{"compound": "ordered Ba0.5Sr0.5PbTe2", "space_group": "P2/m", "method": "WC", "hole mass (harmonic mean over directions) [m_e]": 0.357}
{"compound": "Zr2MnZn", "space_group": "P4/mmm", "system": "at 7.5 GPa", "method": "AM05", "calculated band gap [eV]": 0.00}
{"compound": "La4PdPt3Si4", "space_group": "C2", "system": "(001) plane strained biaxially by +2%, remaining dimensions unchanged", "method": "PET-OMat-S (machine-learned potential)", "energy relative to the unstrained cell [meV/atom]": 12.13, "mean in-plane stress, positive in tension [GPa]": 4.119}
{"compound": "Zr4N3O", "space_group": "Cmmm", "method": "SOGGA", "density of states within about 0.2 eV of the Fermi level [states/eV per atom]": 0.357}
{"compound": "IrNi6Cu", "space_group": "P4/mmm", "method": "r²SCAN+rVV10", "density of states within about 0.2 eV of the Fermi level [states/eV per atom]": 0.883, "spin polarisation near the Fermi level [%]": -56.20, "largest spin moment on one atom [μB]": 0.859}
{"compound": "HfAgCuAl", "space_group": "F-43m", "method": "PET-OMat-S (machine-learned potential)", "longitudinal speed of sound in a polycrystal [km/s]": 4.137, "transverse speed of sound in a polycrystal [km/s]": 1.703, "elastic Debye temperature [K]": 225.3}
{"compound": "Hf5C4O", "space_group": "R-3m", "method": "SOGGA", "density of states within about 0.2 eV of the Fermi level [states/eV per atom]": 0.271}
{"compound": "Mo2C", "space_group": "Pbcn", "system": "+1.5% biaxial strain parallel to (100)", "method": "PBEsol", "volume [Å³ per atom]": 12.4}
{"compound": "V2Pd3Pt3", "space_group": "Fmmm", "method": "PBEsol", "bulk modulus [GPa]": 244}
{"compound": "Fe3Pd3Mn2", "space_group": "Pmmm", "system": "+1.6% biaxial strain in the (001) plane", "method": "r2SCAN", "remark": "not the ground state", "volume [Å³ per atom]": 14.3}
{"compound": "Ta5Ag3", "space_group": "C2/m", "method": "PBEsol", "volume [Å³ per atom]": 17.3}
{"compound": "SrMg2As2O8", "space_group": "P-3", "method": "HSE06", "mean electron effective mass [electron masses]": 0.46}
{"compound": "LaAg3O4", "space_group": "Pm-3n", "method": "HSE06", "volume [Å³ per atom]": 14.3}
{"compound": "Ta4Ir5Bi5", "space_group": "I-4", "method": "PBEsol", "calculated band gap [eV]": 0.61}
{"compound": "Sb2Se2Te", "space_group": "R3m", "system": "under +2.25% shear between [11-20] and [1-100]", "method": "B1WC", "calculated band gap [eV]": 0.80}
{"compound": "AlAsO4", "space_group": "C2221", "method": "HSE06", "mean electron effective mass [electron masses]": 0.53}